| compound | symmetry | case | method | largest persistent d-electron local moment in the paramagnet [μ_B] | maximum instantaneous local moment of a d shell [μ_B] |
|---|---|---|---|---|---|
| CuF<sub>3</sub> (copper fluoride) | #12 | nanosheet, 2-layer-thick film | PBEsol+DMFT | 1.797 | 1.844 |